| compound | space group | method | remark | result |
|---|---|---|---|---|
| palladium mercury oxide (Pd3HgO6) | Cmmm | PET-OMat-S (machine-learned potential) | - | bulk modulus 165 GPa |
| Pt2AuZn3 intermetallic | P4/mmm | AM05 | without LO-TO splitting | top optical phonon 228 cm-1 |